Computed values

Calculations on an M-phase (P21/c) HfO2 (110) film with 3 layers of metal ions and vacuum on both sides (bare) with r2SCAN+rVV10 (remark: not checked against measurements; it may have no barrier to the lower form; only metastable; the k-mesh can miss a band edge) yield a bulk-referenced EA on the higher-vacuum-level side of the slab of 1.57 eV and an EA (bulk band edge, lower-vacuum-level surface) of 1.46 eV.

Calculations on the mean line of the regular Ga atoms inside the GaN in a stack of GaN with SiO2 films on its polar faces with PBEsol on HSE06 geometries (remark: one small model of the interface) yield a site-to-site standard deviation of the initial-state Ga 2p binding energy shift of 0.11 eV.